Simulation summary

Compound	Space group	Case	Theory	Result
Rh4Ca10O	P-1	non-spin-polarized	DFT (r2SCAN)	density 3.63 g/cm³; cohesive energy 3.70 eV/atom; states at Fermi level 0.356 per eV per atom
V5Ba5O14	Cm	-	r2SCAN+rVV10	density 5.65 g/cm³; energy above competing phases -5 meV/atom; cohesive energy 6.19 eV/atom